PBE+D3 predicts that the point defect Vac_Se[0] in Cd₂SSe in P4/mmm, #123 (32-atom cell, from the pure elements) (remark: doubtful: it includes the strain energy of another functional's geometry) has a defect formation energy of 1.96 eV.

PBE gives the point defect Vac_P[0] in SrCuP in P6₃/mmc, #194 (24-atom cell, from the pure elements) (remark: doubtful: it includes the strain energy of another functional's geometry) a defect formation energy of 3.52 eV.

In experiments on Ti (P63/mmc), the vacancy formation energy is 1.27 eV. r²SCAN gives the point defect Vac_Ti[0] in α-titanium (36-atom cell, from the pure elements) (remark: doubtful: it includes the strain energy of another functional's geometry) a defect formation energy of 2.40 eV.

PBEsol gives the point defect Vac_F[0] in sodium octafluoroprotactinate(V) (Na₃PaF₈) in I4/mmm, #139 (24-atom cell, from the pure elements) a defect formation energy of 4.60 eV.